Calculated properties

At the HSE level, V_O near the Al2O3/4H-SiC(0001) interface (0.8 Å into the amorphous Al2O3 from interface 1, the Si face, (0001), of 4H-SiC against Al2O3, at a site bonded to 1 Al + 1 Si) (remark: one site in one model) shows a net spin polarization N↑ − N↓ in charge state +2 of 0.00 μB and a d_min(Si-Al) across the vacancy, q = +2 of 3.98 Å.

According to HSE, H interstitial near the amorphous HfO2/amorphous InGa3Zn2O8 interface (host a-InGa3Zn2O8, depth from interface 2: 0.6 Å, bonded neighbors: 1 O at q = +1, 1 Ga and 1 Hf at q = -1) (remark: one site in one model) has a net spin polarization N↑ − N↓ in charge state -1 of 0.00 μB, a shortest bond length of the H atom, to Ga, charge state -1 of 1.606 Å and a q_IAO(H), charge state -1 of -0.23 e.

According to HSE, an adatom of Ti on the Se face on free-standing monolayer WSSe (Janus 2H) (remark: the same atoms are lower as another defect; such sites, shapes and spins missed their lab check) has a total magnetic moment (spin only) in charge state -1 of 5 μB, a d_min(Ti–Se) in charge state -1 of 2.48 Å, a height of the Ti atom above the outermost atomic plane (q = -1) of 1.59 Å and a net atomic charge of Ti from Bader analysis, charge state -1 of 0.76 e.

According to HSE, an O vacancy with added H near the interface of amorphous Al2O3 on β-Ga2O3(-201) (1.1 angstroms inside the Al2O3 (amorphous) from interface 1) (remark: one site in one model) has a net spin polarization N↑ − N↓ in charge state +1 of 0.00 μB, a shortest bond length of the H atom, to Al, charge state +1 of 1.753 Å and a q_IAO(H), charge state +1 of -0.25 e.

At the HSE level, a Si vacancy with added 4 H near the interface of nitrided SiO2 on 4H-SiC(11-20) (2.2 Å from interface 1, 4H-SiC side) (remark: one site in one model) shows a net spin polarization N↑ − N↓ in charge state +2 of 0.00 μB.

According to HSE, a vacant Ga site with added H near the interface between amorphous Al2O3 and the amorphous InGa3Zn2O8 beneath it (2.2 angstroms inside the InGa3Zn2O8 (amorphous) from interface 1) (remark: one site in one model) has a net spin polarization N↑ − N↓ in charge state 0 of 0.00 μB, a shortest bond length of the H atom, to O, charge state 0 of 0.982 Å and a q_IAO(H), charge state 0 of 0.39 e.

At the HSE level, a Ga dangling bond back-bonded to three As atoms near the HfO2/GaAs(110) interface (interface 2: lower (110) face of GaAs abutting HfO2, 0.9 Å into GaAs) (remark: one site in one model) shows a net spin polarization N↑ − N↓ in charge state +1 of 0.00 μB, a shortest bond length of the Ga atom, to As, charge state +1 of 2.415 Å and a q_IAO(Ga), charge state +1 of 0.27 e.

According to HSE, vacant O site near the boundary between non-crystalline SiO2 and non-crystalline InGaZnO4 (2-coordinated site (all Si) in amorphous SiO2, 3.2 Å away from interface 1) (remark: one site in one model) has a net spin polarization N↑ − N↓ in charge state +2 of 0.00 μB and a closest Si–Si distance across the vacancy at charge +2 of 5.44 Å.

At the HSE level, V_Si near the SiO2/Si(001) interface, model 3 (Δz = 3.3 Å into Si from interface 2, site with coordination 4 (all Si)) (remark: one site in one model; the defect moves or rebonds away from this site) shows a net spin polarization N↑ − N↓ in charge state +2 of 0.00 μB and a closest Si–Si distance across the vacancy at charge +2 of 2.34 Å.

According to HSE, oxygen-vacancy–fluorine complex near the interface of an amorphous HfO2 film on amorphous InGaZn4O7 (0.6 angstroms inside the InGaZn4O7 (amorphous) from interface 1) (remark: one site in one model) has a net spin polarization N↑ − N↓ in charge state +1 of 0.00 μB, a shortest bond length of the F atom, to Ga, charge state +1 of 1.912 Å and a q_IAO(F), charge state +1 of -0.51 e.

According to HSE, oxygen-vacancy–fluorine complex near the interface of an amorphous Al2O3 film on amorphous SiO2 (0.6 angstroms inside the Al2O3 (amorphous) from interface 1) (remark: one site in one model) has a net spin polarization N↑ − N↓ in charge state -1 of 0.00 μB, a shortest bond length of the F atom, to Al, charge state -1 of 1.735 Å and a q_IAO(F), charge state -1 of -0.50 e.

At the HSE level, N-for-Si substitution in a freestanding monolayer of MoSi2N4 (remark: such sites, shapes and spins missed their lab check) shows a total magnetic moment (spin only) in charge state +1 of 0.0 μB, a total magnetic moment (spin only) in charge state 0 of 1 μB, a total magnetic moment (spin only) in charge state -1 of 0.0 μB and a total magnetic moment (spin only) in charge state -2 of 1 μB.

According to HSE, an O vacancy near the interface of amorphous Al2O3 on amorphous InGaZn4O7 (3.8 Å into the amorphous InGaZn4O7 from interface 2, at a site bonded to 1 Ga + 1 In + 1 Zn) (remark: one site in one model) has a net spin polarization N↑ − N↓ in charge state +1 of 1 μB, a d_min(Ga-In) across the vacancy, q = +1 of 3.52 Å and a highest Hirshfeld atomic spin density, on In, q = +1 of 0.42 μB.

According to HSE, the nitrogen-decorated oxygen vacancy close to the a-Al2O3/bixbyite-In2O3(001) interface (in the bixbyite In2O3 region, d = 4.7 Å from interface 1) (remark: one site in one model) has a net spin polarization N↑ − N↓ in charge state +3 of 2 μB, a shortest bond length of the N atom, to O, charge state +3 of 1.248 Å, a q_IAO(N), charge state +3 of -0.12 e and a highest Hirshfeld atomic spin density, on N, q = +3 of 1.07 μB.

According to HSE, a Si dangling bond (backed by three N) with P in place of the Si near the interface of Si3N4 on the polar faces of GaN (1.0 Å inside the a-Si3N4 layer, measured from interface 2 with the N-face (000-1) of GaN) (remark: one site in one model) has a net spin polarization N↑ − N↓ in charge state -2 of 0.00 μB, a shortest bond length of the P atom, to N, charge state -2 of 1.813 Å and a q_IAO(P), charge state -2 of 0.18 e.

According to HSE, Zr_Se point defect in suspended monolayer 1T-ZrSe2 (remark: the same atoms are lower as another defect; the spin is unsure; such sites, shapes and spins missed their lab check) has a total magnetic moment (spin only) in charge state +2 of 2 μB.

According to HSE, a missing nitrogen atom near the interface of Al0.25Ga0.75N coherently grown on GaN(0001) (interface 1: Ga-polar GaN(0001) in contact with Al0.25Ga0.75N, site 6.0 Å into Al0.25Ga0.75N with 1 Al and 3 Ga neighbours) (remark: one site in one model) has a net spin polarization N↑ − N↓ in charge state +1 of 0.00 μB and a closest Ga–Ga distance across the vacancy at charge +1 of 3.17 Å.

According to HSE06-D3(BJ) on r2SCAN+rVV10 geometries, one O2 molecule on free-standing monolayer 1H-MoS2 with one S vacancy in the upper face (in its physisorption well on the upper side) (remark: the molecule can also react with the sheet) has a total spin magnetic moment of 2 μB and a computed E_LUMO − E_HOMO at Γ (80 sheet atoms per periodic cell) of 1.70 eV.

According to HSE, interstitial hydrogen near the interface between HfO2 and Si(001) (0.6 Å into the Si from interface 1, the upper (001) face of Si against HfO2, bonded to 1 O at charge +1, bonded to 1 Hf + 1 Si at charge -1) (remark: one site in one model; its depth differs with its charge) has a net spin polarization N↑ − N↓ in charge state +1 of 0.00 μB, a shortest bond length of the H atom, to O, charge state +1 of 0.965 Å and a q_IAO(H), charge state +1 of 0.38 e.

At the HSE level, a Ga dangling bond (backed by three N) with added H near the interface of SiO2 on the polar faces of Al0.25Ga0.75N (0.5 Å deep in Al0.25Ga0.75N, measured from interface 1, its cation face (0001) adjoining SiO2) (remark: one site in one model; the passivant doesn't stay bonded at the defect; the defect moves or rebonds away from this site) shows a net spin polarization N↑ − N↓ in charge state +2 of 0.00 μB.

At the HSE level, an adatom of Ti on free-standing monolayer 2H-WSe2 (remark: the same atoms are lower as another defect; such sites, shapes and spins missed their lab check) shows a total magnetic moment (spin only) in charge state +2 of 2 μB, a d_min(Ti–Se) in charge state +2 of 2.54 Å, a height of the Ti atom above the outermost atomic plane (q = +2) of 1.59 Å, a net atomic charge of Ti from Bader analysis, charge state +2 of 1.35 e, a total magnetic moment (spin only) in charge state +1 of 3 μB and a d_min(Ti–Se) in charge state +1 of 2.62 Å.

According to HSE06+D3(BJ), a Se vacancy with added O near the interface of amorphous HfO2 on monolayer WSe2 (within 1L WSe2, 1.6 Å away from interface no. 1) (remark: one site in one model) has a net spin polarization N↑ − N↓ in charge state 0 of 0.00 μB, a shortest bond length of the O atom, to W, charge state 0 of 2.066 Å and a q_IAO(O), charge state 0 of -0.71 e.

According to HSE, a Si dangling bond (backed by three N) with B in place of the Si near the interface of SiO2 on Si3N4 (2.0 Å into the amorphous Si3N4 from interface 1) (remark: one site in one model) has a net spin polarization N↑ − N↓ in charge state 0 of 0.00 μB, a shortest bond length of the B atom, to N, charge state 0 of 1.433 Å and a q_IAO(B), charge state 0 of 0.43 e.

At the HSE level, a vacancy of S in free-standing monolayer 1T-HfS2 (remark: a carrier spreads over the cell; such sites, shapes and spins missed their lab check) shows a total magnetic moment (spin only) in charge state +1 of 1 μB.

At the HSE level, a lone S adatom on free-standing phosphorene-like (puckered) monolayer GeS (remark: such sites, shapes and spins missed their lab check) shows a total magnetic moment (spin only) in charge state +2 of 0.0 μB, a total magnetic moment (spin only) in charge state +1 of 1 μB, a total magnetic moment (spin only) in charge state 0 of 0.0 μB, a total magnetic moment (spin only) in charge state -1 of 1 μB and a total magnetic moment (spin only) in charge state -2 of 0.0 μB.

According to r²SCAN, Ag dissolved interstitially in a-Si:H with 10% H (charge state 0, ground-state site in each structural model, averaged over models) (remark: a learned potential made the glass; charge or spin leaves the guest in some cells) has a total magnetic moment of 1 μB.

According to r2SCAN+rVV10, one He atom on free-standing monolayer 1T-HfS2 with one S vacancy in the upper face (in its physisorption well on the upper side) has a total spin magnetic moment of 0.00 μB.

According to HSE, platinum ad-atom on a free-standing InSe sheet one layer thick (remark: such sites, shapes and spins missed their lab check) has a total magnetic moment (spin only) in charge state +1 of 1 μB, a d_min(Pt–Se) in charge state +1 of 2.30 Å, a net atomic charge of Pt from Bader analysis, charge state +1 of -0.34 e, a total magnetic moment (spin only) in charge state 0 of 0.0 μB, a d_min(Pt–Se) in charge state 0 of 2.42 Å and a net atomic charge of Pt from Bader analysis, charge state 0 of -0.44 e.

According to HSE, the Ta_W-V_S defect pair in a free-standing 2H-WS2 monolayer (remark: such sites, shapes and spins missed their lab check) has a total magnetic moment (spin only) in charge state -1 of 0.0 μB, a d_min(Ta–S) in charge state -1 of 2.42 Å and a net atomic charge of Ta from Bader analysis, charge state -1 of 1.71 e.

At the HSE level, Sn on In's site with added H near the interface of amorphous HfO2 on amorphous In2O3 (0.3 Å into the amorphous In2O3 from interface 1) (remark: one site in one model) shows a net spin polarization N↑ − N↓ in charge state +1 of 1 μB and a highest Hirshfeld atomic spin density, on Sn, q = +1 of 0.35 μB.

At the HSE level, Mo_Zr point defect in suspended monolayer 1T-ZrS2 (remark: such sites, shapes and spins missed their lab check) shows a total magnetic moment (spin only) in charge state 0 of 2 μB, a d_min(Mo–S) in charge state 0 of 2.46 Å, a net atomic charge of Mo from Bader analysis, charge state 0 of 1.62 e, a total magnetic moment (spin only) in charge state -1 of 3 μB, a d_min(Mo–S) in charge state -1 of 2.53 Å and a net atomic charge of Mo from Bader analysis, charge state -1 of 1.42 e.

At the HSE level, a Ga vacancy near the interface of Al2O3 on GaN(0001) (interface 1: Ga-polar GaN(0001) against Al2O3, site 6.1 Å into GaN with 4 N neighbours) (remark: one site in one model) shows a net spin polarization N↑ − N↓ in charge state -2 of 1 μB, a closest N–N distance across the vacancy at charge -2 of 3.44 Å and a highest Hirshfeld atomic spin density, on N, q = -2 of 0.75 μB.